DFT results

Ta2NbMo8 (space group C2/m, no. 12), (001) facet, 6.8 Å film | PBEsol | work function: 3.87 eV
Tl5BiTe4 (space group C2/m, no. 12), (110) facet, 8.8 Å film | PET-MAD-S 1.6 (machine-learned potential) | surface energy: 0.24 J/m2
SrCu2SiS4 (space group I-42m, no. 121), indium replacing silicon (InSi), 1 in 4 | SOGGA (remark: doubtful: the moment doesn't fit the electron count, so bands are partly filled on this k-mesh) | net spin moment of the cell: 0.847 μB | largest spin moment on one atom: 0.055 μB
Sr2AgGeSi2 (space group Fmmm, no. 69), aluminum replacing silicon (AlSi), 1 in 8 | r2SCAN | substitution energy: 0.43 eV
Ta3V2C5, (100) film, about 9 Å thick ({211} on the underlying cubic axes), with W for the outermost Ta | LDA | work function: 4.83 eV
La2Co3RuGe4 (space group P-4m2, no. 115), neutral cobalt-site vacancy (VCo) (site 2 of 3), 30-atom cell | r²SCAN+rVV10 | density of states within about 0.4 eV of the Fermi level: 0.583 states/eV per atom | spin polarisation near the Fermi level: 6.86 % | largest spin moment on one atom: 0.936 μB
rock-salt HfC (space group Fm-3m) | r²SCAN+D3(BJ) | density of states within about 0.4 eV of the Fermi level: 0.122 states/eV per atom
VRh7 (space group Fm-3m, no. 225) | SCAN+rVV10 | density of states within about 0.4 eV of the Fermi level: 1.016 states/eV per atom
Pd10ZnCd (space group P4/mmm, no. 123) | r2SCAN | calculated band gap: 0.00 eV
Ge2Sb4S3Te5 (space group Cm, no. 8), phosphorus replacing sulfur (PS) (site 1 of 3), 1 in 9 | HSE06 (remark: doubtful: it includes the strain energy of another functional's geometry) | substitution energy: 0.59 eV
hafnium germanate (space group P4/nbm, no. 125), (100) facet, 7.6 Å film | r2SCAN | calculated smallest direct gap: 4.332 eV
Ca2Li8AsP3 (space group Pm, no. 6) | optB88-vdW (remark: doubtful: it includes the strain energy of another functional's geometry) | energy of mixing from CaLi4P2 and CaLi4As2 in the R-3m structure: 2.058 meV/atom
Y5HfP6 (space group C2/m, no. 12), (010) facet, 11.7 Å film | PBEsol | surface energy: 1.59 J/m2
Tl2TeCl2Br4 (space group C2/m, no. 12), lead replacing thallium (PbTl), 1 in 8 | PBEsol | substitution energy: 0.91 eV
MgCdSSe (space group Pm, no. 6) | HSE06 | calculated widest gap near the Fermi level: 2.489 eV | calculated gap between filled and empty levels: 2.489 eV
WNiSi (space group Pnma, no. 62) | r2SCAN | volume: 12.5 Å³/atom
Ba2CaRuO6 (space group Fm-3m, no. 225), cadmium replacing calcium (CdCa), 1 in 4 | PBEsol (remark: not the ground state) | substitution energy: 4.47 eV
Y6Zn5Sn (space group Immm, no. 71) | r2SCAN | density of states within about 0.4 eV of the Fermi level: 0.656 states/eV per atom
MgNb2Ir3 (space group P4/mmm, no. 123), (110) facet, 4.1 Å film | r2SCAN | surface energy: 2.14 J/m2
Mg3ZnSe4 (space group P-43m, no. 215), tellurium replacing selenium (TeSe), 1 in 16 | r²SCAN+D3(BJ)-ATM | calculated widest gap near the Fermi level: 2.658 eV | calculated gap between filled and empty levels: 2.658 eV
CaMg5AlGa (space group C2/c, no. 15) | r2SCAN (remark: doubtful: the cell and its end members may not have kept one structure) | energy of mixing from CaMg5Ga2 and CaMg5Al2 in the Immm structure: 7.358 meV/atom
Cs2BaZn2S4 (space group C2/m) | PBEsol | calculated band gap: 2.07 eV
α-SrGeP2O8, antimony replacing phosphorus (SbP), 1 in 8 | HSE06 | calculated widest gap near the Fermi level: 5.429 eV | calculated gap between filled and empty levels: 5.429 eV
Zr2MoGe6 (space group C222, no. 21), (001) facet, 6.9 Å film | r²SCAN+SOC (remark: doubtful) | density of states within about 0.2 eV of the Fermi level: 0.590 states/eV per atom
NaBa3RuO6 (space group R-3c, no. 167), iron replacing ruthenium (FeRu), 1 in 4 | r²SCAN+rVV10 (remark: not the ground state) | substitution energy: 0.03 eV
Sr6SiSn2 (space group P31m, no. 157) | r2SCAN | lattice constant a: 8.734 Å | lattice constant c: 5.010 Å
PtCu4 (space group I4/m, no. 87), (001) facet, 5.5 Å film | HSE06 (remark: doubtful: the k-mesh, or the interpolation on it, may be too coarse) | work function: 4.76 eV
TiTe4 (space group P4/mcc, no. 124), (110) facet, 9.1 Å film | HSE06 | calculated smallest direct gap: 0.498 eV
Co4Ni3Ag (space group P2/m), neutral Ni vacancy (next to 8 Co and 4 Ni), 32-atom cell | r2SCAN | mean outward shift of the defect site's first shell of neighbours: -0.029 Å | largest shift of a host atom: 0.087 Å
InAl3AsSb3 (space group Cm, no. 8) | PBEsol | bulk modulus: 54 GPa
C15 TiCo2, germanium replacing cobalt (GeCo), 1 in 16 | r²SCAN+rVV10 | density of states within about 0.4 eV of the Fermi level: 1.276 states/eV per atom
iron orthovanadate-IV, (001) facet, 9.5 Å film | r2SCAN (remark: not the ground state) | ionization energy: 6.82 eV